clean copper (100) surface, ordered monolayer of the thiol C11H25NS (R-SH → RS* + ½ H2, R = 11-aminoundecyl) / optB88-vdW on rev-vdW-DF2 geometries (remark: this kind of calculation missed its lab check; without the metal adatoms that real thiolates bind) / optimal packing density among 3.94, 4.51 and 5.26 (lowest energy per molecule) 5.26 molecules/nm²
bare AlN(10-10), ordered monolayer of the sulfonic acid C12H26O3S (R-SO3H → RSO3* + H*, R = dodecyl, H* on a surface anion) / rev-vdW-DF2 (remark: this kind of calculation missed its lab check) / optimal packing density among 2.59, 3.24 and 4.32 (lowest energy per molecule) 3.24 molecules/nm²
clean nickel (111) surface, ordered monolayer of the sulfonic acid C6H6O3S (R-SO3H → RSO3* + ½ H2, R = phenyl) / BEEF-vdW on rev-vdW-DF2 geometries (remark: this kind of calculation missed its lab check) / optimal packing density among 3.21, 3.85 and 4.81 (lowest energy per molecule) 3.21 molecules/nm²
bare CoSi2(111), ending in a Si-Co-Si trilayer, ordered monolayer of the amine C6H7N (R-NH2 → RNH2*, R = phenyl) / r2SCAN+rVV10 on rev-vdW-DF2 geometries (remark: this kind of calculation missed its lab check; at one density or more, not every molecule is bonded to the surface) / optimal packing density in terms of energy per molecule, comparing 3.28 and 4.1 3.28 molecules/nm²
bare θ-TaN(0001), Ta termination, ordered monolayer of the amine C4H11N (R-NH2 → RNH2*, R = butyl) / rev-vdW-DF2 (remark: this kind of calculation missed its lab check) / optimal packing density among 3.84, 4.48 and 5.38 (lowest energy per molecule) 3.84 molecules/nm²
bare Al(111), ordered monolayer of the alcohol C4H10O (R-OH → RO* + ½ H2, R = butyl) / rev-vdW-DF2 (remark: this kind of calculation missed its lab check) / optimal packing density among 3.63, 4.15 and 4.84 (lowest energy per molecule) 3.63 molecules/nm²
bare monoclinic ZrO2(001), ordered monolayer of the phosphonic acid C8H19O3P (R-PO(OH)2 → RPO3H* + H*, R = octyl, H* on a surface anion) / r2SCAN+rVV10 on rev-vdW-DF2 geometries (remark: this kind of calculation missed its lab check; at one density or more, protons moved, so the layer isn't quite the equation's product; at one density or more, includes a rearrangement of the surface) / optimal packing density in terms of energy per molecule, comparing 2.48 and 3.73 2.48 molecules/nm²
clean tantalum (110) surface, ordered monolayer of the carboxylic acid C3H6O2 (R-COOH → RCOO* + ½ H2, R = ethyl) / BEEF-vdW on rev-vdW-DF2 geometries (remark: this kind of calculation missed its lab check; at one density or more, a carboxylate has bent over, and binds through its carbon too) / optimal packing density among 3.72, 4.35 and 5.21 (lowest energy per molecule) 3.72 molecules/nm²
bare tetragonal SrTiO3(001), SrO-ended, ordered monolayer of the carboxylic acid C7H6O2 (R-COOH → RCOO* + H*, R = phenyl, H* on a surface anion) / r2SCAN+rVV10 on rev-vdW-DF2 geometries (remark: this kind of calculation missed its lab check) / optimal packing density among 2.2, 3.3 and 4.95 (lowest energy per molecule) 2.20 molecules/nm²
bare rutile TiO2(110), ordered monolayer of the amine C4H11N (R-NH2 → RNH2*, R = butyl) / optB88-vdW on rev-vdW-DF2 geometries (remark: this kind of calculation missed its lab check; sensitive to the slab's thickness; at one density or more, not every molecule is bonded to the surface) / optimal packing density among 2.61, 3.49 and 5.23 (lowest energy per molecule) 2.61 molecules/nm²
hydroxylated rutile SnO2(110), with 4.7 terminal OH and 4.7 bridging OH per nm², ordered monolayer of the silanetriol C8H20O3Si (O-H* + R-Si(OH)3 → O-Si(OH)2R* + H2O, R = octyl) / r2SCAN+rVV10 on rev-vdW-DF2 geometries (remark: this kind of calculation missed its lab check; sensitive to the slab's thickness; the silanes aren't cross-linked) / optimal packing density in terms of energy per molecule, comparing 3.11 and 4.66 3.11 molecules/nm²
pristine (0001) surface of hexagonal La2O3, ordered monolayer of the thiol C12H26S (R-SH → RS* + H*, R = dodecyl, H* on a surface anion) / rev-vdW-DF2 (remark: this kind of calculation missed its lab check; at one density or more, includes a rearrangement of the surface) / optimal packing density among 2.99, 3.74 and 4.99 (lowest energy per molecule) 3.74 molecules/nm²
Si(111), with one OH on each top Si atom, ordered monolayer of the silanetriol C18H40O3Si (O-H* + R-Si(OH)3 → O-Si(OH)2R* + H2O, R = octadecyl) / rev-vdW-DF2 (remark: this kind of calculation missed its lab check; the silanes aren't cross-linked) / optimal packing density in terms of energy per molecule, comparing 3.13 and 3.91 3.13 molecules/nm²
bare RuAl(110) surface, ordered monolayer of the thiol C12H26S (R-SH → RS* + ½ H2, R = dodecyl) / rev-vdW-DF2 (remark: this kind of calculation missed its lab check; r2SCAN+rVV10's magnetism here may be an artefact) / optimal packing density among 3.19, 3.99 and 5.32 (lowest energy per molecule) 3.99 molecules/nm²
bare RuO2(110) surface, ordered monolayer of the phosphonic acid C12H27O3P (R-PO(OH)2 → RPO3H* + H*, R = dodecyl, H* on a surface anion) / BEEF-vdW on rev-vdW-DF2 geometries (remark: this kind of calculation missed its lab check; r2SCAN+rVV10's magnetism here may be an artefact; at one density or more, not every molecule is bonded to the surface; at one density or more, protons moved, so the layer isn't quite the equation's product; at one density or more, without spin, though the layer may be magnetic; at one density or more, a proton has passed between the heads, so the equation gives their average form) / optimal packing density among 2.55, 3.4 and 5.1 (lowest energy per molecule) 2.55 molecules/nm²
bare Rh(111), ordered monolayer of the phosphonic acid C4H11O3P (R-PO(OH)2 → RPO3* + H2, R = butyl) / optB88-vdW on rev-vdW-DF2 geometries (remark: this kind of calculation missed its lab check) / optimal packing density among 3.22, 4.02 and 4.6 (lowest energy per molecule) 3.22 molecules/nm²
clean wurtzite ZnO(10-10), ordered monolayer of the amine C6H7N (R-NH2 → RNH2*, R = phenyl) / r2SCAN+rVV10 on rev-vdW-DF2 geometries (remark: this kind of calculation missed its lab check) / optimal packing density among 2.39, 2.98 and 3.98 (lowest energy per molecule) 2.39 molecules/nm²
bare MgO(100) surface, ordered monolayer of the sulfonic acid C10H5F17O3S (R-SO3H → RSO3* + H*, R = 1H,1H,2H,2H-perfluorodecyl, H* on a surface anion) / optB88-vdW on rev-vdW-DF2 geometries (remark: this kind of calculation missed its lab check) / optimal packing density among 2.84, 3.25 and 3.79 (lowest energy per molecule) 3.79 molecules/nm²
bare Ti(0001), ordered monolayer of the carboxylic acid C11H5F17O2 (R-COOH → RCOO* + ½ H2, R = 1H,1H,2H,2H-perfluorodecyl) / BEEF-vdW on rev-vdW-DF2 geometries (remark: this kind of calculation missed its lab check; r2SCAN+rVV10's magnetism here may be an artefact; at one density or more, a carboxylate has bent over, and binds through its carbon too; at one density or more, without spin, though the layer may be magnetic) / optimal packing density among 2.25, 2.69 and 3.37 (lowest energy per molecule) 3.37 molecules/nm²
bare Ag(111), ordered monolayer of the carboxylic acid C3H6O2 (R-COOH → RCOO* + ½ H2, R = ethyl) / BEEF-vdW on rev-vdW-DF2 geometries (remark: this kind of calculation missed its lab check) / optimal packing density among 3.97, 4.63 and 5.56 (lowest energy per molecule) 3.97 molecules/nm²